First-principles data

DFT (LDA) run on ordered InSb0.75As0.25 (space group Pm-3m, #221) (remark: doubtful: the cell and its end members may not have kept one structure) finished: InAs–InSb mixing energy (Fm-3m endmembers as reference) = 30.91 meV per atom